Computed values

According to DFT-r2SCAN, a Zn atom (bonded to 3 O; 3.97 Å from the defect) at an O vacancy holding two H (charge 0; as two H on metals; the missing O was bonded to 2 Ga and 1 Zn; nearest metals Zn at 1.7 Å, Ga at 2.0 Å, Ga at 2.7 Å, Zn at 2.8 Å and Zn at 3.5 Å) in amorphous InGaZnO<sub>4</sub> with a low mass density of 5.24 g cm⁻³ (remark: such values missed their lab check; a learned potential made the glass; includes a lasting rearrangement of the glass) has a nuclear quadrupole coupling constant C_Q of ⁶⁷Zn of 54.0 MHz and an electric-field-gradient (EFG) asymmetry η of 0.24.